compound & space group & functional & remark & result & observed \\
\hline
zinc blende SiC & - & PET-MAD-S 1.6 (machine-learned potential) & - & bulk modulus 204 GPa & bulk modulus = 224 GPa (β (cubic)) \\
HgZnSe2 & P3m1 & optB88-vdW & doubtful & shear modulus (Hill average) 13.41 GPa; Young's modulus (Hill average) 37.35 GPa; elastic constant C11 72.75 GPa; elastic constant C12 51.59 GPa; elastic constant C13 44.66 GPa; elastic constant C33 98.27 GPa & - \\